Mn2SSe [R-3m, No. 166], neutral Se vacancy defect, 28 atoms per supercell, pure elements as reference; PET-OMat-S (machine-learned potential); formation energy: 2.35 eV
Cd4Zn4S6TeSe [Fmm2]; PBE; energy of mixing from Cd2Zn2S3Se and Cd2Zn2S3Te in the Pmm2 structure: 0.643 meV/atom
GeNi2Si [Pmc2_1, No. 26]; PBEsol; lattice constant a: 3.424 Å; lattice constant b: 5.626 Å; lattice constant c: 5.178 Å; density: 7.261 g/cm³; mean distance to the nearest neighbour: 2.292 Å; shortest distance between two atoms: 2.268 Å
AsGa4N3 [P-43m, No. 215], neutral N vacancy defect, 32-atom supercell; r2SCAN; calculated widest gap near the Fermi level: 1.361 eV; calculated gap between filled and empty levels: 0.000 eV
C2N5Ti7(100) surface [C2/m, No. 12], 9.4 Å thick; PBE; work function: 3.00 eV
B2PSb(11-20) surface [P3m1, No. 156], 6.9 Å thick; revPBE; ionization potential: 4.73 eV
alpha-LiAlO2 [R-3m], (11-20) surface, 14.0 Å film; PBE+D3(BJ); electron affinity: 2.12 eV
orthorhombic GeNi(100) surface, 7.9 Å thick; LDA; work function: 4.88 eV
AuAgAl [R3m]; r2SCAN+rVV10 (remark: doubtful: it includes the strain energy of another functional's geometry); formation energy: -0.13 eV/atom
AgAu(010) surface [Pmmn, No. 59], 12.1 Å thick; PBEsol; surface energy: 1.15 J/m2
C54 TiGe2 [Fddd], (100) surface, 6.2 Å film; r2SCAN; work function: 4.06 eV
Cd5S4Se [Imm2, No. 44]; HSE06@PBE; calculated smallest direct gap: 1.707 eV
MoSSe [P-3m1, No. 164], Bi-for-Mo substitution (next to 6 Se), 25% Bi substitution; PBE; calculated gap between filled and empty levels: 0.000 eV
CuPt-ordered Ga2AsSb [R3m], (11-20) surface, 4.2 Å film; revPBE; ionization potential: 4.77 eV
GeSiO4 [P21], (001) surface, 14.1 Å film; PBEsol; ionization potential: 8.08 eV
Fe6Mn(001) surface [C2/m, No. 12], 5.6 Å thick; MEAM (force field); surface energy: 2.30 J/m2
Si3Sn [P-3m1, No. 164], P-for-Si substitution (next to 4 Si), site fraction 1/24; PBEsol; lattice constant a: 4.022 Å; lattice constant c: 13.24 Å; mean distance from the doped site to its 4 nearest neighbours: 2.394 Å; change in volume per atom: -0.270 %
2H-Te2W, isolated sheet, 3-layer stack; HSE06@PBE; calculated smallest direct gap: 1.579 eV
CuAl2-type RhZr2, neutral Zr-on-Rh antisite defect, 24-atom supercell, Rh-rich conditions; PBEsol; formation energy: 3.70 eV
BaCoNiAs2 [I-4m2]; SevenNet-l3i5 (machine-learned potential); shear modulus (Hill average): 19.83 GPa; Young's modulus (Hill average): 53.65 GPa; elastic constant C11: 110.5 GPa; elastic constant C12: 33.11 GPa; elastic constant C13: 49.39 GPa; elastic constant C33: 69.46 GPa
PtSSe [P2_1/m, No. 11]; PBE+D3(BJ); mean spacing of the layers: 4.767 Å
Fe [Fm-3m], (111) surface, 3.9 Å film; r2SCAN (remark: doubtful); density of states within about 0.2 eV of the Fermi level: 1.868 states/eV per atom
MoSi4Ti3 [Pm, No. 6]; RPBE (remark: doubtful: it includes the strain energy of another functional's geometry); formation energy: -0.58 eV/atom
hexagonal close-packed Na; PBEsol; lattice constant a: 3.716 Å; lattice constant c: 6.075 Å; density: 1.051 g/cm³; mean distance to the nearest neighbour: 3.716 Å; mean distance from Na to its 12 nearest neighbours: 3.717 Å [observed: a = 3.767, c = 6.154 Å (hcp A3, below 51 K), density = 1.009 g/cm³ (hcp, 5 K, X-ray)]
scheelite-type GeO4Zr(001) surface, 10.5 Å thick; PBE; electron affinity: 3.57 eV
LuSc7Te [P-6, No. 174]; WC; density of states within about 0.4 eV of the Fermi level: 1.200 states/eV per atom
CoGeMgO4 [Imma, No. 74], Al-for-Ge substitution, site fraction 1/4; r2SCAN (remark: doubtful); net spin moment of the cell: 0.003 μB; largest spin moment on one atom: 2.558 μB
Cu2O3Sr(100) surface [Pmmn, No. 59], 4.0 Å thick; r2SCAN+D4; surface energy: 1.16 J/m2
face-centered cubic K, neutral O interstitial defect, 27 atoms per supercell, pure elements as reference; PBEsol; formation energy: -3.20 eV
BInPSb(11-20) surface [P3m1, No. 156], 7.8 Å thick; PBE0@PBE; electron affinity: 3.37 eV
α-alane (AlH3), (11-20) face, 11.2 Å thick; PBE; surface energy: 0.56 J/m2
Nb2O8ScY [P2, No. 3]; SevenNet-0 (machine-learned potential) (remark: doubtful: the cell is unstable against strain in DFT); bulk modulus: 128 GPa